The etch step H2O2(g) → H2O (near the surface, with no covalent bond to it) + O (on its neighbour Ge and a further Si), with the surface's Ge-Si parted (the first reaction of H2O2 near the Si-Ge back bond of (*Ge)(*Si)(*SiH)SiH; Ge in place of one of the site's Si neighbours) on Si(100)-(2×1):H with one H on each dimer atom (1.18 nm² surface cell) was studied in RPBE//r2SCAN+rVV10 (remark: not checked against measurements), where its pre-reaction adsorption energy, negative for a bound state equals 0.13 eV and its reaction energy ΔEr from the isolated reactants to the product equals -3.22 eV.
The ligand transfer F* + HCl → Cl* + HF, which hands Cl to a top Al atom (originally bonded to 5 F) on (11-20) face of alpha-AlF3 (1.39 nm² surface cell) was studied in ωB97M-V//r2SCAN+rVV10 (remark: r2SCAN+rVV10 missed its lab check on barriers; a lower path may exist), where its reaction barrier with respect to the adsorbed reactant equals 0.52 eV, its transition-state energy relative to the separated reactants equals -0.22 eV, its ETS − E_products(ads) equals 0.74 eV and its overall energy barrier, desorption included (largest energy rise from any state to any later state) equals 1.19 eV.
The etch step (*N)2GeF2 + HF(g) + H2O(g) → (*N)GeF3···*NH + H2O(g) (HF adding across the Ge-N back bond, with H2O as the proton's relay; once the site has reacted with 1 HF; Ge in place of the reacting Si atom; the site also has a dative bond to *NH2) on NH2/NH-terminated β-Si3N4(0001) (6.0 NH2/nm², 6.0 NH/nm²) (1.50 nm² surface cell) was studied in transition-state theory on HSE06-D3(BJ)//r2SCAN+rVV10 (remark: r2SCAN+rVV10 missed its lab check on barriers; a lower adsorbed state, with the proton already passed, may exist), where its log10(k/s⁻¹) for barrier crossing from the adsorbed state at 25 °C equals -1.3, its log10(k/s⁻¹) for barrier crossing from the adsorbed state at 250 °C equals 4.0 and its log10(k/s⁻¹) for barrier crossing from the adsorbed state at 600 °C equals 6.8.
The cell's unreacted O-H bonds (5, held in place) around the step O-HfCl3* + H2S → O-HfCl2(SH)* + HCl (earlier: HfCl4 binds at O-H and loses Cl as HCl) on α-cristobalite SiO2(101) with 4.9 single silanols per nm² (1.6 nm² cell) was studied in PBEsol Born charges (remark: not checked against measurements; the product may have lower forms; rough, from few k-points), where its total IR intensity of their stretching modes after the reaction step (electric field normal to the surface) equals 153 km/mol.
gaseous ZrCpMe (name: (cyclopentadienyl)(methyl)zirconium) was studied in B2GP-PLYP-D3(BJ)//ωB97X-D3(BJ) (remark: not checked against measurements), where its first vertical ionization energy equals 5.93 eV, its adiabatic ionization energy equals 5.76 eV and its vertical electron affinity equals 0.34 eV.
Within r2SCAN, the (111) surface of ZrC [Fm-3m] (16.3 Å slab, relaxed in the 1×1 cell, cut between atomic planes 1.36 Å apart, with Zr outermost on one side and C on the other, on the side cut with Zr outermost, for the C atom 1.15 Å below the outermost atom) (remark: may depend on the slab's thickness; r2SCAN probably overstates the clean faces' magnetism) is found to have an outward relaxation relative to the bulk-terminated position of 0.07 angstrom, a displacement parallel to the surface from the ideal bulk site of 0.00 angstrom, a net Bader charge of -2.13 e, a d_min(C-Zr) of 2.243 angstrom and an atomic moment μat of 0.04 μ_B.
Within a mean-field microkinetic model on r2SCAN+rVV10//rev-vdW-DF2 (worse than guessing on published processes), Rh deposition on Rh(111) by thermal ALD with sequential exposures to the amidinate Rh(Me-amd)(CO)2 and to SiH4 (doses: 10 Pa for 2 s then 100 Pa for 10 s, with 5 s purges, Me-amd: N,N'-dimethylacetamidinate) (remark: this model missed its lab check; the model has no sink for the precursor's carbon, so any that stays limits growth; the slab's lower magnetic state isn't used; no growth of Rh, with solid Si favoured; that may be false, as this functional puts deposition too far uphill) is found to have a net GPC (Rh, 200 °C) of 0.00 atoms/nm².
gaseous c-C4F6⁻ (doublet, anion of: hexafluorocyclobutene) was studied in ωB97X-D3(BJ), where its ZPVE equals 1.009 eV.
gaseous Ni(dmap)2 (dmap: 1-dimethylamino-2-propoxide) was studied in ωB97M(2)//PBE0-D3(BJ) (remark: a ground state's spin is unsure), where its energy of the triplet relative to the singlet equals 67.7 kJ/mol.
gaseous BH2(NH3) (name: amminedihydridoboron) was studied in binary-encounter-Bethe (BEB) theory on Hartree-Fock orbitals with an ωB97M-V threshold (remark: not checked against measurements), where its total ionisation cross section σ_ion for 50 eV electrons equals 6.55 Å², its total ionisation cross section σ_ion for 70 eV electrons equals 6.64 Å², its total ionisation cross section σ_ion for 100 eV electrons equals 6.24 Å², its total ionisation cross section σ_ion for 200 eV electrons equals 4.75 Å², its total ionisation cross section σ_ion for 500 eV electrons equals 2.71 Å² and its total ionisation cross section σ_ion for 1000 eV electrons equals 1.63 Å².
Within r2SCAN+rVV10, an unsupported 8-cation-layer HfO2 (110) slab cleaved from the monoclinic P21/c phase (equilibrium in-plane lattice, per-area values based on the as-cut area, adsorbate-free) (remark: not checked against measurements) is found to have an interlayer spacing between cation layers 1 and 2 (numbered from the surface, averaged over both faces) of 1.244 angstrom, an interlayer spacing between cation layers 2 and 3 (numbered from the surface, averaged over both faces) of 2.252 angstrom, an interlayer spacing between cation layers 3 and 4 (numbered from the surface, averaged over both faces) of 1.429 angstrom and an interlayer spacing between cation layers 4 and 5 (numbered from the surface, averaged over both faces) of 2.160 angstrom.
the transition state of the gas-phase oxidative addition RhCl(CO) + SiH2Cl2 → Rh(SiH2Cl)Cl2(CO) (singlet path, step 1 of 2) was studied in ωB97X-D3(BJ), where its imag. freq. (abs. value) equals 24 cm^-1 and its sum of Hirshfeld charges on the atoms of the first reactant equals -0.16 e.